Simulation summary

Compound	Space group	Case	Theory	Remark	Result
PbTi₂SnSe₆	No. 123	-	DFT (PBEsol)	doubtful	electronic density of states near the Fermi level (within about 0.2 eV) 0.450 states/eV per atom
ordered Ge₀.₁Si₀.₉	No. 8	-2% uniaxial strain parallel to [010]	DFT (PBEsol)	-	V/N 20.1 Å³/atom